compound; case; method; remark; molecular adsorption energy (negative if bound) [eV]
hydroxylated m-HfO2(-111) (2.3 terminal OH/nm², 2.3 bridging OH/nm²); bis(ethylcyclopentadienyl)ruthenium adsorbed, 1.31 nm² cell; HSE06-D3(BJ)//r2SCAN+rVV10; not checked against measurements; -1.29